Relaxed structures from a DFT study of PF3 adsorbed on Rh(111) precovered with 6.0 P per nm²

They can include metastable forms and reference structures, such as a clean host or a free molecule. Learned potentials proposed many of the starting structures, and made any amorphous part.

A slab (F3P7Rh64), relaxed in rev-vdW-DF2 with the first 32 atoms held:
74
Lattice="10.7803 0 0 -5.3901 9.336 0 0 0 22.5" pbc="T T F"
Rh 0 1.556 6
Rh 2.695 1.556 6
Rh 5.39 1.556 6
Rh 8.085 1.556 6
Rh -1.347 3.89 6
Rh 1.347 3.89 6
Rh 4.043 3.89 6
Rh 6.738 3.89 6
Rh -2.695 6.224 6
Rh 0 6.224 6
Rh 2.695 6.224 6
Rh 5.39 6.224 6
Rh -4.043 8.558 6
Rh -1.348 8.558 6
Rh 1.348 8.558 6
Rh 4.043 8.558 6
Rh 1.347 0.778 8.2
Rh 4.043 0.778 8.2
Rh 6.738 0.778 8.2
Rh 9.433 0.778 8.2
Rh 0 3.112 8.2
Rh 2.695 3.112 8.2
Rh 5.39 3.112 8.2
Rh 8.085 3.112 8.2
Rh -1.347 5.446 8.2
Rh 1.347 5.446 8.2
Rh 4.043 5.446 8.2
Rh 6.738 5.446 8.2
Rh -2.695 7.78 8.2
Rh 0 7.78 8.2
Rh 2.695 7.78 8.2
Rh 5.39 7.78 8.2
Rh 8.086 0 10.346
Rh 2.695 0.001 10.368
Rh -1.349 2.343 10.389
Rh 1.329 2.34 10.365
Rh 4.043 2.317 10.367
Rh 6.745 2.34 10.352
Rh 0.002 4.667 10.373
Rh 2.708 4.678 10.361
Rh 5.385 4.666 10.368
Rh 8.075 4.678 10.379
Rh -4.03 7.002 10.379
Rh -1.352 6.991 10.375
Rh 1.335 7.006 10.353
Rh 4.05 6.997 10.393
Rh -0.009 9.332 10.392
Rh 5.393 9.324 10.353
Rh 8.077 1.528 12.583
Rh 2.712 1.582 12.601
Rh -1.347 3.905 12.622
Rh 1.35 3.86 12.596
Rh 4.008 3.904 12.595
Rh 6.751 3.908 12.595
Rh -0.032 6.236 12.601
Rh 5.395 6.211 12.625
Rh -4.042 8.535 12.597
Rh -1.365 8.562 12.613
Rh 1.371 8.575 12.591
Rh 4.012 8.577 12.583
Rh 0.003 1.568 12.707
Rh 5.374 1.557 12.71
Rh -2.699 6.226 12.745
Rh 2.694 6.218 12.713
P 6.874 2.393 14.247
P 5.364 9.187 14.246
P 3.92 0.736 14.283
P 0.011 3.237 14.283
P 4.124 5.372 14.285
P 1.224 7.096 14.25
P -2.704 6.23 14.912
F 7.076 5.307 15.713
F -1.405 5.826 15.716
F -3.004 7.558 15.713

A slab (F3P7Rh64), relaxed in rev-vdW-DF2 with the first 32 atoms held:
74
Lattice="10.7803 0 0 -5.3901 9.336 0 0 0 22.5" pbc="T T F"
Rh 0 1.556 6
Rh 2.695 1.556 6
Rh 5.39 1.556 6
Rh 8.085 1.556 6
Rh -1.347 3.89 6
Rh 1.347 3.89 6
Rh 4.043 3.89 6
Rh 6.738 3.89 6
Rh -2.695 6.224 6
Rh 0 6.224 6
Rh 2.695 6.224 6
Rh 5.39 6.224 6
Rh -4.043 8.558 6
Rh -1.348 8.558 6
Rh 1.348 8.558 6
Rh 4.043 8.558 6
Rh 1.347 0.778 8.2
Rh 4.043 0.778 8.2
Rh 6.738 0.778 8.2
Rh 9.433 0.778 8.2
Rh 0 3.112 8.2
Rh 2.695 3.112 8.2
Rh 5.39 3.112 8.2
Rh 8.085 3.112 8.2
Rh -1.347 5.446 8.2
Rh 1.347 5.446 8.2
Rh 4.043 5.446 8.2
Rh 6.738 5.446 8.2
Rh -2.695 7.78 8.2
Rh 0 7.78 8.2
Rh 2.695 7.78 8.2
Rh 5.39 7.78 8.2
Rh 8.086 0 10.346
Rh 2.695 0.001 10.368
Rh -1.349 2.344 10.389
Rh 1.329 2.34 10.365
Rh 4.043 2.317 10.367
Rh 6.745 2.34 10.352
Rh 0.002 4.667 10.373
Rh 2.708 4.678 10.361
Rh 5.385 4.666 10.368
Rh 8.075 4.678 10.379
Rh -4.03 7.002 10.379
Rh -1.352 6.991 10.375
Rh 1.335 7.006 10.353
Rh 4.05 6.997 10.393
Rh -0.01 9.332 10.392
Rh 5.393 9.325 10.353
Rh 8.077 1.528 12.583
Rh 2.712 1.582 12.601
Rh -1.348 3.906 12.622
Rh 1.35 3.86 12.596
Rh 4.008 3.904 12.596
Rh 6.751 3.907 12.595
Rh -0.032 6.236 12.601
Rh 5.395 6.211 12.625
Rh -4.042 8.536 12.597
Rh -1.365 8.562 12.613
Rh 1.371 8.575 12.59
Rh 4.012 8.577 12.582
Rh 0.002 1.569 12.707
Rh 5.374 1.557 12.71
Rh -2.699 6.226 12.745
Rh 2.694 6.218 12.714
P 6.873 2.392 14.247
P 5.363 9.188 14.245
P 3.919 0.735 14.283
P 0.01 3.237 14.283
P 4.125 5.373 14.285
P 1.225 7.096 14.25
P -2.704 6.23 14.912
F 7.087 5.295 15.714
F -1.401 5.841 15.716
F -3.02 7.554 15.714

A slab (F3P7Rh64), relaxed in rev-vdW-DF2 with the first 32 atoms held:
74
Lattice="10.7803 0 0 -5.3901 9.336 0 0 0 22.5" pbc="T T F"
Rh 0 1.556 6
Rh 2.695 1.556 6
Rh 5.39 1.556 6
Rh 8.085 1.556 6
Rh -1.347 3.89 6
Rh 1.347 3.89 6
Rh 4.043 3.89 6
Rh 6.738 3.89 6
Rh -2.695 6.224 6
Rh 0 6.224 6
Rh 2.695 6.224 6
Rh 5.39 6.224 6
Rh -4.043 8.558 6
Rh -1.348 8.558 6
Rh 1.348 8.558 6
Rh 4.043 8.558 6
Rh 1.347 0.778 8.2
Rh 4.043 0.778 8.2
Rh 6.738 0.778 8.2
Rh 9.433 0.778 8.2
Rh 0 3.112 8.2
Rh 2.695 3.112 8.2
Rh 5.39 3.112 8.2
Rh 8.085 3.112 8.2
Rh -1.347 5.446 8.2
Rh 1.347 5.446 8.2
Rh 4.043 5.446 8.2
Rh 6.738 5.446 8.2
Rh -2.695 7.78 8.2
Rh 0 7.78 8.2
Rh 2.695 7.78 8.2
Rh 5.39 7.78 8.2
Rh 8.086 0 10.35
Rh 2.695 0.001 10.366
Rh -1.349 2.343 10.389
Rh 1.328 2.34 10.362
Rh 4.044 2.316 10.364
Rh 6.745 2.34 10.355
Rh 0.002 4.668 10.371
Rh 2.708 4.679 10.359
Rh 5.386 4.665 10.366
Rh 8.075 4.679 10.379
Rh -4.029 7.003 10.379
Rh -1.352 6.99 10.376
Rh 1.335 7.007 10.356
Rh 4.05 6.998 10.393
Rh -0.008 9.332 10.392
Rh 5.392 9.324 10.356
Rh 8.074 1.53 12.591
Rh 2.711 1.584 12.594
Rh -1.343 3.903 12.613
Rh 1.352 3.86 12.589
Rh 4.006 3.901 12.59
Rh 6.751 3.911 12.602
Rh -0.035 6.233 12.609
Rh 5.39 6.209 12.617
Rh -4.039 8.534 12.605
Rh -1.365 8.567 12.605
Rh 1.37 8.571 12.597
Rh 4.015 8.578 12.589
Rh 0.003 1.569 12.707
Rh 5.373 1.557 12.71
Rh -2.699 6.226 12.741
Rh 2.694 6.217 12.714
P 3.91 0.741 14.279
P 6.863 2.397 14.252
P 0.019 3.243 14.279
P 4.125 5.362 14.281
P 1.225 7.085 14.255
P 5.372 9.195 14.251
P -2.707 6.23 14.909
F -2.427 4.899 15.713
F 6.778 6.652 15.709
F -1.696 7.139 15.713
